DFT results

Calculations on a (001) slab of cubic In in Fm-3m (film 16.8 angstroms in thickness) with GGA-PBEsol yield a work function φ of 3.9 eV. Measurements on In (tetragonal, I4/mmm) find a work function of 4.12 eV.
With DFT-LDA, we obtain for a (100) slab of tetragonal PdPt in P4/nmm (film 8.2 angstroms in thickness) a work function φ of 5.5 eV.
Calculations on a (110) slab of cubic PtNiSi in F-43m (film 5.8 angstroms in thickness) with GGA-PBEsol yield a work function φ of 4.9 eV.
With GGA-PBE, we obtain for a (110) slab of monoclinic Ti3Sn2Sb2 in C2/m (film 8.0 angstroms in thickness) a work function φ of 3.8 eV.
Calculations on a nanosheet of rhombohedral Hg2AsI in R3m (layer count 2) with DFT-LDA (remark: doubtful) yield a work function φ of 4.1 eV.
With GGA-PBEsol, we obtain for a (001) slab of monoclinic Ni2GeSi in P21/m (film 5.7 angstroms in thickness) a work function φ of 4.4 eV.
Calculations on a (111) slab of auricupride (AuCu3) (film 6.5 angstroms in thickness) with GGA-PBEsol yield a work function φ of 5.0 eV.
Calculations on a (111) film of Co (about 8 Å thick, with Pd for the outermost Co) with GGA-PBEsol yield a work function φ of 5.2 eV.
With GGA-PBEsol, we obtain for a (0001) slab of rhombohedral AlP in R-3m (film 13.2 angstroms in thickness) a work function φ of 4.5 eV.
Calculations on a (10-10) slab of trigonal ZnAl2 in P-3m1 (film 12.1 angstroms in thickness) with GGA-PBE yield a work function φ of 4.0 eV.
Calculations on a (001) slab of cubic ZrGe in Fm-3m (film 21.6 angstroms in thickness) with r²SCAN yield a work function φ of 4.3 eV.
With DFT-LDA, we obtain for a substitutional P dopant in a sheet of C (12.5% P-doped) (remark: doubtful) a work function φ of 4.6 eV.